Computed values

oxygen interstitial (O_i) in a-In-Ga-Zn-O with In:Ga:Zn = 2:1:3, at a site where it rests at charge 0 as a peroxide ion, with O bonded to Ga at 1.91 Å, In at 2.38 Å, and O bonded to Zn at 2.01 Å, Zn at 2.02 Å, Zn at 2.15 Å by HSE06 (remark: a learned potential made the glass; not checked against measurements, and a related check on crystals missed; a single hole may be bound too weakly; one site in one model; includes a lasting rearrangement of the glass) => (2-/-) charge transition level above the VBM 0.64 eV
hafnium zirconate (HfZrO4) in P21, #4, point defect Pt_i, ordered alloy by DD-RSH-CAM (remark: a lower state may be missing; spin-orbit coupling matters here, and is left out; less sure for a partly filled d or f shell; this method missed its lab check) => (2+/4+) charge transition level above the VBM 2.34 eV, (2+/4+) charge transition level below the CBM 4.38 eV, (0/2+) charge transition level above the VBM 3.81 eV, (0/2+) charge transition level below the CBM 2.91 eV
Ni_i in amorphous ZnSnO3, ground-state site in each structural model, averaged over models by r2SCAN (remark: not checked against measurements; a learned potential made the glass; charge or spin leaves the guest in some cells; inside a band) => (2+/3+) charge transition level above the VBM -0.16 eV
cubic indium sesquioxide, Sn_In-N_O complex, most stable configuration of each charge state by DD-r2SCAN (remark: not checked against measurements) => (0/+) charge transition level above the VBM 1.97 eV, pressure derivative of the (+1/0) level position above the valence-band maximum -4 meV/GPa, pressure derivative of the (+1/0) level depth below the conduction-band minimum 40 meV/GPa
CuAu-type GaInAs2, point defect Sb_Ga, ordered alloy, lowest-energy configuration for each charge state by HSE06 (remark: not checked against measurements) => (+/2+) charge transition level above the VBM 0.52 eV, pressure derivative of the (+2/+1) level position above the valence-band maximum 10 meV/GPa, pressure derivative of the (+2/+1) level depth below the conduction-band minimum 94 meV/GPa
magnesium monoxide (MgO) in Fm-3m, #225, Ga_Mg-Ga_Mg complex, most stable configuration of each charge state by r2SCAN (remark: the pair may not be bound; not checked against measurements) => (2-/0) charge transition level above the VBM 5.17 eV, pressure derivative of the (0/-2) level position above the valence-band maximum 52 meV/GPa, pressure derivative of the (0/-2) level depth below the conduction-band minimum 9 meV/GPa
baddeleyite (zirconium oxide), Nb_Zr-F_O complex, most stable configuration of each charge state by DD-r2SCAN (remark: the pair may not be bound; its two charges lie on unlike sites or axes; not checked against measurements) => (+/2+) charge transition level above the VBM 3.83 eV, pressure derivative of the (+2/+1) level position above the valence-band maximum 16 meV/GPa, pressure derivative of the (+2/+1) level depth below the conduction-band minimum -14 meV/GPa
zinc-blende boron monoarsenide, C_As-Be_B complex, most stable configuration of each charge state by DD-r2SCAN (remark: not checked against measurements) => (-/0) charge transition level above the VBM 0.13 eV, pressure derivative of the (0/-1) level position above the valence-band maximum -4 meV/GPa, pressure derivative of the (0/-1) level depth below the conduction-band minimum -2 meV/GPa
W adsorbed on free-standing single-layer 2H-WSe2 with 2% biaxial compressive strain by HSE06 (remark: the same atoms are lower as another defect; such values missed their lab check) => (0/+) charge transition level above the VBM 0.58 eV, (0/+) charge transition level below the CBM 1.57 eV, (+1/0) charge transition level relative to the vacuum level -4.82 eV, (-/0) charge transition level above the VBM 2.32 eV, (-/0) charge transition level below the CBM -0.17 eV, (0/-1) charge transition level relative to the vacuum level -3.08 eV
rhombohedral perovskite lanthanum aluminum oxide, point defect Si_O by r2SCAN with HSE06 band edges (remark: r2SCAN misplaces the host's 4f levels; an unsure finite-size correction; the host's gap may be too narrow) => (4+/6+) charge transition level above the VBM 2.54 eV, (4+/6+) charge transition level below the CBM 2.78 eV
beta-trisilicon tetranitride in P63/m, #176, point defect Fe_Si, most stable configuration of each charge state by DD-r2SCAN (remark: the spin is unsure; not checked against measurements) => (-/0) charge transition level above the VBM 1.27 eV, pressure derivative of the (0/-1) level position above the valence-band maximum 0 meV/GPa, pressure derivative of the (0/-1) level depth below the conduction-band minimum 14 meV/GPa
rutile SnO2 in P42/mnm, F on O's site next to In on Sn's site, in its lowest form at each charge by HSEsol (remark: not checked against measurements) => (0/+) charge transition level above the VBM 0.16 eV, pressure derivative of the (+1/0) level position above the valence-band maximum -6 meV/GPa, pressure derivative of the (+1/0) level depth below the conduction-band minimum 59 meV/GPa
Al7GaN8 in Cm, #8, point defect Pt_i, ordered alloy by HSE06 (remark: a lower state may be missing; spin-orbit coupling matters here, and is left out; less sure for a partly filled d or f shell; a charge may not be stable; the host's gap may be too narrow; this method missed its lab check) => (2+/3+) charge transition level above the VBM 0.98 eV, (2+/3+) charge transition level below the CBM 4.25 eV, (+/2+) charge transition level above the VBM 1.03 eV, (+/2+) charge transition level below the CBM 4.20 eV, (2-/-) charge transition level above the VBM 4.64 eV, (2-/-) charge transition level below the CBM 0.59 eV
low-density a-InGaZnO4 (5.24 g/cm³) with interstitial O, at a site where it rests at charge 0 as a peroxide ion, with O bonded to Ga at 1.99 Å, In at 2.21 Å, and O bonded to Zn at 2.07 Å, In at 2.25 Å, Zn at 2.29 Å by r2SCAN (remark: a learned potential made the glass; not checked against measurements, and a related check on crystals missed; a single hole may be bound too weakly; one site in one model; includes a lasting rearrangement of the glass; a lower form of another sort isn't counted; the holes would rather be in the valence band) => (2-/-) charge transition level above the VBM -0.25 eV
beta-Ga2O3 in C2/m, Ti on Ga's site next to a vacancy of O, on the Ga site with 6 O neighbours at a mean 2.00 Å and the O site with 3 Ga neighbours at a mean 1.87 Å, net spin 0 μB at charge +1 and 1 μB at charge 0 by HISS (remark: the pair isn't bound at some charges; this method missed its lab check) => (0/+) charge transition level above the VBM 3.55 eV, (0/+) charge transition level below the CBM 1.85 eV
Mo_i in amorphous TeO2, ground-state site in each structural model, averaged over models by r2SCAN+rVV10 on r2SCAN geometries (remark: not checked against measurements; a learned potential made the glass; a charge between them is left out, as it didn't stay on the guest) => (0/5+) charge transition level above the VBM 1.32 eV
alpha-quartz germanium oxide, point defect Mn_Ge by HSE06 (remark: less sure for a partly filled d or f shell; the host's gap may be too narrow; this method missed its lab check) => (0/+) charge transition level above the VBM 1.99 eV, (0/+) charge transition level below the CBM 3.60 eV, (-/0) charge transition level above the VBM 3.46 eV, (-/0) charge transition level below the CBM 2.12 eV
4H-carborundum, V_Si-Sc_Si complex, kk configuration on Si sites, total magnetic moment 2 μ_B for q = -1 and 3 μ_B for q = -2, metastable configuration for q = -2 by HSE06 (remark: the same atoms are lower as another defect; the spin is unsure; the pair isn't bound at some charges) => (2-/-) charge transition level above the VBM 2.04 eV, (2-/-) charge transition level below the CBM 1.10 eV
F at the Se site of monolayer GeSe in its puckered, phosphorene-type phase (free-standing) by dielectric-dependent range-separated hybrid r2SCAN (remark: such values missed their lab check) => (0/+) charge transition level above the VBM 1.08 eV, (0/+) charge transition level below the CBM 1.57 eV, (+1/0) charge transition level relative to the vacuum level -4.43 eV
hexagonal La2O3 in P-3m1, C on O's site, net spin 1 μB at charge +1 and 2 μB at charge 0, in a metastable form at charge 0 by r2SCAN (remark: one charge is never the lowest (negative U); this method missed its lab check) => (0/+) charge transition level above the VBM 3.68 eV, (0/+) charge transition level below the CBM 0.54 eV
Ni on W's site beside an adatom of H in free-standing monolayer 2H-WS2 by rev-vdW-DF2 (remark: such values missed their lab check) => (2-/-) charge transition level above the VBM 2.49 eV, (2-/-) charge transition level below the CBM -0.62 eV, (-1/-2) charge transition level relative to the vacuum level -3.44 eV
Al8SbAs7 in F-43m, interstitial Pd, an ordered alloy by G0W0 from r2SCAN + r2SCAN relaxation energies (remark: a lower state may be missing; less sure for a partly filled d or f shell; not converged with the cell's size; not checked against measurements) => (0/+) charge transition level above the VBM 0.22 eV
magnesium aluminium oxide spinel in Fd-3m, #227, point defect Pt_Mg by HSE06 (remark: spin-orbit coupling matters here, and is left out; less sure for a partly filled d or f shell; the host's gap may be too narrow) => (2+/3+) charge transition level above the VBM 0.66 eV, (2+/3+) charge transition level below the CBM 6.52 eV, (+/2+) charge transition level above the VBM 0.94 eV, (+/2+) charge transition level below the CBM 6.25 eV, (0/+) charge transition level above the VBM 2.90 eV, (0/+) charge transition level below the CBM 4.28 eV
AlGa3P4 in P-43m, #215, point defect Ru_Al, ordered alloy by HSE06 (remark: less sure for a partly filled d or f shell) => (0/+) charge transition level above the VBM 1.04 eV, (0/+) charge transition level below the CBM 1.25 eV, (-/0) charge transition level above the VBM 1.41 eV, (-/0) charge transition level below the CBM 0.87 eV, (2-/-) charge transition level above the VBM 1.97 eV, (2-/-) charge transition level below the CBM 0.32 eV
alpha-quartz SiO2 in P3221, P on Si's site next to interstitial H, net spin 1 μB at charge -1 and 0 μB at charge -2, in a metastable form at charge -2 by r2SCAN (remark: one charge is never the lowest (negative U); the pair isn't bound at some charges; this method missed its lab check) => (2-/-) charge transition level above the VBM 6.55 eV, (2-/-) charge transition level below the CBM 0.06 eV
diamond cubic elemental silicon, point defect Tc_Si, total spin moment of 2 μB in the +1 charge state and 1 μB in the 0 charge state by HSE06 => (0/+) charge transition level above the VBM 0.03 eV, (0/+) charge transition level below the CBM 1.11 eV; vs expt.: Si (Fd-3m): defect level below the conduction band = 0.35 eV (for Tc, donor)
yttrium on the boron site in freestanding monolayer h-BN by r2SCAN+rVV10 + spin-orbit coupling (remark: the electrons may not be bound; such values missed their lab check) => (-/0) charge transition level above the VBM 4.20 eV, (0/-1) charge transition level relative to the vacuum level -1.84 eV
monoclinic HfO2 in P21/c, S on O's site next to a vacancy of O, on the O site with 3 Hf neighbours at a mean 2.08 Å and the O site with 3 Hf neighbours at a mean 2.08 Å, net spin 1 μB at charge +3 and 0 μB at charge +2, in a metastable form at charge +3 by HISS (remark: it has rearranged away from the named sites; one charge is never the lowest (negative U); this method missed its lab check) => (2+/3+) charge transition level above the VBM 1.18 eV, (2+/3+) charge transition level below the CBM 5.40 eV
monoclinic arsenic(III) selenide in P21/c, #14, point defect Mn_i by DD-RSH-CAM (remark: a lower state may be missing; less sure for a partly filled d or f shell; a charge may not be stable; this method missed its lab check) => (3-/0) charge transition level above the VBM 1.96 eV, (3-/0) charge transition level below the CBM 0.20 eV
Fe on Pd's site in free-standing monolayer PdSe2 (pentagonal) by dielectric-dependent range-separated hybrid r2SCAN (remark: such values missed their lab check) => (0/+) charge transition level above the VBM 0.68 eV, (0/+) charge transition level below the CBM 2.12 eV, (+1/0) charge transition level relative to the vacuum level -5.62 eV, (-/0) charge transition level above the VBM 2.33 eV, (-/0) charge transition level below the CBM 0.47 eV, (0/-1) charge transition level relative to the vacuum level -3.97 eV
a vacancy of Mo beside O on Se's site in free-standing monolayer 2H-MoSe2 by r2SCAN+rVV10 + spin-orbit coupling (remark: such values missed their lab check) => (2-/-) charge transition level above the VBM 1.67 eV, (2-/-) charge transition level below the CBM -0.21 eV, (-1/-2) charge transition level relative to the vacuum level -3.81 eV
an extra Ir atom in amorphous Si2N2O, mean over cells' lowest sites by HSE06 on r2SCAN geometries (remark: not checked against measurements; a learned potential made the glass; the guest binds to a flaw of the glass in some cells) => (+/2+) charge transition level above the VBM 0.52 eV, (0/+) charge transition level above the VBM 0.94 eV, (-/0) charge transition level above the VBM 2.19 eV